DFT results

Compound & Space group & Case & Method & Remark & Surface energy [J/m2] \\
\hline
(0001)-oriented dicesium cerium hexachloride surface & P$\bar{3}$m1, no. 164 & film thickness 6.0 Å & SCAN & doubtful: it includes the strain energy of another functional's geometry & 0.08 \\